Simulation summary

revPBE predicts that half-Heusler TiCoSb in F-43m (-1% biaxial strain in the (111) plane) (remark: doubtful) has a half-trace of the in-plane stress tensor (compression negative) of -2.391 GPa.

GGA-PBE predicts that rutile tin dioxide (-1.2% biaxial strain in the (110) plane) has a half-trace of the in-plane stress tensor (compression negative) of -5.511 GPa.

PW91 predicts that Fe₂CoNi in P4/mmm (+1% biaxial strain in the (001) plane, other dimensions held) (remark: doubtful) has a half-trace of the in-plane stress tensor (compression negative) of 3.119 GPa.

GGA-PBE gives Ta5Cr3Al2C6 in P3m1 (+3% biaxial strain in the (0001) plane) a half-trace of the in-plane stress tensor (compression negative) of 10.38 GPa.

GGA-PBE gives Ba₂TiSnO₆ in P4/mmm (-3% biaxial strain in the (001) plane, other dimensions held) a half-trace of the in-plane stress tensor (compression negative) of -12.92 GPa.

GGA-PBE gives Hg₂Zn₃SeTe₄ in Imm2 (+1.5% biaxial strain in the (001) plane) a half-trace of the in-plane stress tensor (compression negative) of 0.716 GPa.

optB88-vdW predicts that WS3 in Pm-3m (-2.4% biaxial strain in the (111) plane) has a half-trace of the in-plane stress tensor (compression negative) of -2.685 GPa.

GGA-PBEsol predicts that Zn₂In₂O₅ in P6₃/mmc (+3% biaxial strain in the (0001) plane) has a half-trace of the in-plane stress tensor (compression negative) of 7.593 GPa.

GGA-PBEsol predicts that Sc2InGaO6 in R3 (-2.4% biaxial strain in the (0001) plane) has a half-trace of the in-plane stress tensor (compression negative) of -8.813 GPa.

GGA-PBE predicts that MnFe₃Co₂Ni₂ in Fmmm (+2% biaxial strain in the (001) plane) has a half-trace of the in-plane stress tensor (compression negative) of 5.312 GPa.

GGA-PBE gives SrAl₂TiO₆ in Imm2 (-3% biaxial strain in the (010) plane, other dimensions held) a half-trace of the in-plane stress tensor (compression negative) of -14.37 GPa.

GGA-PBEsol predicts that SrHfO₃ (strontium hafnate) in P4/mbm (-3% biaxial strain in the (110) plane) has a half-trace of the in-plane stress tensor (compression negative) of -13.66 GPa.

GGA-PBEsol gives ScInY₂O₆ in R3 (-3% biaxial strain in the (10-10) plane, other dimensions held) a half-trace of the in-plane stress tensor (compression negative) of -11.11 GPa.

GGA-PBE predicts that Hf₃NbO₈ in P-4m2 (+2% biaxial strain in the (001) plane, other dimensions held) has a half-trace of the in-plane stress tensor (compression negative) of 10.82 GPa.

r²SCAN predicts that Ba₂SrHfTi₂O₉ in Cmmm (+2% biaxial strain in the (001) plane, other dimensions held) has a half-trace of the in-plane stress tensor (compression negative) of 7.664 GPa.

GGA-PBE predicts that BaPbTi₂O₆ in Imm2 (-1.5% biaxial strain in the (001) plane, other dimensions held) has a half-trace of the in-plane stress tensor (compression negative) of -5.120 GPa.